We ran r2SCAN-D4//ωB97X-D3(BJ) on the association complex formed by MoBr$_{4}$ and SiH$_{2}$I$_{2}$ in the gas phase before they exchange ligands to yield MoBr$_{3}$I and SiH$_{2}$BrI (triplet) (remark: not checked against measurements) and found that its relative enthalpy at 298 K (vs. separated reactants) is -3.7 kJ mol⁻¹.